DFT results

YAG (Y<sub>3</sub>Al<sub>5</sub>O<sub>12</sub>) [Ia-3d], Er substituting for Al (Er<sub>Al</sub>), 16a site, CN = 6 (O), d<sub>avg</sub> = 1.92 Å by DFT (r2SCAN) (remark: this charge state isn't settled) -> distance between Er and its nearest neighbor O in the +1 charge state 2.15 Å, magnitude of the Er displacement from its lattice site for defect charge +1 0.05 Å
cubic Y2O3 [Ia-3], interstitial Ca, in the lowest form on its migration path by DFT (r2SCAN) (remark: not checked against measurements) -> relaxation volume for q = +2, E<sub>F</sub> at the VBM 10.5 Å3, relaxation volume (charge state +2, electron reservoir at the CBM) 19.2 Å3
CuAu-ordered Ga<sub>0.5</sub>Al<sub>0.5</sub>As, Re substituting for Al (Re<sub>Al</sub>), ordered phase of the alloy by r2SCAN with HSE06 band edges (remark: spin-orbit coupling matters here, and is left out; less sure for a partly filled d or f shell; a charge may not be stable) -> charge-state transition level (2+/+) referenced to the VBM 0.12 eV, charge-state transition level (2+/+) under the CBM 1.72 eV, acceptor ionization energy (0/−) 1.77 eV, charge-state transition level (0/−) under the CBM 0.08 eV
one hydrogen atom at an oxygen vacancy site in amorphous InGaZnO<sub>4</sub> with a low density of 5.24 g/cm³, mean over 3 sites in a 2 In + 2 Zn environment by hybrid DFT (HSE06) (remark: a learned potential made the glass; not checked against measurements; the RPA puts such levels lower in energy; some of its traps are shallow in r2SCAN, and may ionise in a larger cell; at some sites another trap is over 1 eV lower) -> energy of the conduction band minimum relative to the (+1/-1) transition level, after any downhill hop at each charge -0.38 eV
α-cristobalite SiO<sub>2</sub> cut along the (101) plane and hydroxylated to 4.9 Q³ Si–OH groups per nm², etch step (*NH)2(*O)SiF + HF(g) + H2O(g) → (*NH)2SiF2 + *OH + H2O(g) (HF breaking the Si-O back bond, with H2O as the proton's relay; NH in place of two of the site's O neighbours), in-plane cell area of 1.63 nm² by RPBE//r2SCAN+rVV10 (remark: not checked against measurements) -> total adsorption energy of the two co-adsorbed reactants (negative for exothermic adsorption) -0.69 eV, reaction energy from separated reactants to separated products 0.19 eV, net energy change from separated reactants to separated products at the best site located 0.09 eV, ΔE<sub>rxn</sub> from isolated reactants to adsorbed products (before desorption) -0.15 eV, E<sub>des</sub> of the gaseous product 0.34 eV
pristine W(110), F atom (bonded to 3 W of the surface) of reacted CF2 (split into CF (on W) and F (on W)), adsorbed at an areal density of 0.88/nm² by r2SCAN ΔSCF on r2SCAN+rVV10 geometries (remark: not checked against measurements; other products may be lower) -> ΔBE(F 1s) vs. F bonded to C in CF<sub>2</sub>(g) (adsorbate-free surface work function Φ added) -5.70 eV, F 1s BE shift, initial-state part (adsorbate-free surface WF added, reference: F bonded to C in gas-phase CF<sub>2</sub>) -1.13 eV, electronic relaxation part of the work-function-corrected fluorine 1s XPS shift vs. F attached to C in CF<sub>2</sub> vapour (Φ of the adsorbate-free surface added) -4.57 eV
WC [P-6m2], vacancy-mediated Sn diffusion, C sublattice, paired with V_C, rich limits at the elemental references or the onset of spontaneous vacancy formation, other compounds not considered by DFT (r2SCAN) (remark: this method missed its lab check; an upper bound; diffusion in real samples may be far faster) -> diffusion activation energy at the equilibrium vacancy concentration under W-rich conditions 5.79 eV, diffusion activation energy at the equilibrium vacancy concentration under C-rich conditions 6.25 eV
cleavage of the Sn–O bond in the tin-oxo resist model cluster Sn(CH<sub>3</sub>)<sub>2</sub>(OH)-OSn(OH)<sub>2</sub>CH<sub>3</sub> by aqueous HCl, microsolvated by 3 additional H2O, c(preassociated etchant) = 1 mol/L, entering ligand first adds to the metal center by LC-ωPBE-D3(BJ)/SMD//B3LYP-D4 (remark: this method missed its lab check; the change with temperature is unreliable; the vibrations don't confirm a saddle; a lower path may exist; the metal has fewer neighbors than in many solids, so may react far more easily than its film; the metal may hold too few waters; ωB97M-V's barriers on metals are below measured ones; forms with a further bridge, which can be much lower, were left out) -> common logarithm of the transition-state theory (TST) rate per bond per second with 1 molar pre-associated etchant at 80 °C 9.1